{"formula": "yttrium scandium aluminum nitride YSc3Al2N6", "sg": "#164", "xc": "r²SCAN", "density [g/cm³]": 4.593, "mean distance to the nearest neighbour [Å]": 2.193}